amorphous InGaZnO4, O atom (bonded to 1 In, 1 Ga and 1 Zn; 2.67 Å from the defect) at an O vacancy holding one H (charge -1; as H on metal; the missing O was bonded to 1 In, 1 Ga and 2 Zn; nearest metals Zn at 1.9 Å, Zn at 2.1 Å, In at 2.7 Å, Ga at 2.7 Å and Zn at 3.1 Å) / HSE06 on r2SCAN geometries (remark: such values missed their lab check; a learned potential made the glass; metals trap two of the electrons, and in HSE06 such forms are almost never as stable as charge +1) / quadrupole coupling C_Q of ¹⁷O 5.15 MHz
clean Ru(0001), band of the antisymmetric C-H stretch of CH3 bonded to Ru and Si (2 modes per cell) at the reacting site before the step Cl* + SiMe3* → SiMe3Cl (earlier: SiMe3Cl dissociates at its bond to Cl), simulation cell of 1.0 nm² / rev-vdW-DF2 (remark: not checked against measurements) / infrared intensity (per cell, field normal to the surface) 0.1 km/mol
an isolated pair of neutral Ge and Hg atoms, lowest electronic state found, head-on collision, by centre-of-mass energy / scalar-relativistic r2SCAN (remark: not checked against measurements) / distance of closest approach (at 1 eV) 2.027 Å / distance of closest approach (at 3 eV) 1.883 Å / distance of closest approach (at 10 eV) 1.662 Å / distance of closest approach (at 30 eV) 1.428 Å / distance of closest approach (at 100 eV) 1.163 Å / distance of closest approach (at 300 eV) 0.927 Å
Si dangling bond back-bonded to two N and one O near the Si4O5N2/Si(001) interface, 4.1 Å into the amorphous Si4O5N2 from interface 1, total charge 0, reaction: Si-H + HF → Si-F + H2 / DFT-r2SCAN (remark: one path at one site in one model; an end point may not be fully relaxed; the products have a lower arrangement; not checked against measurements) / energy of the final state relative to the neutral passivated site alone and HF in the gas -1.22 eV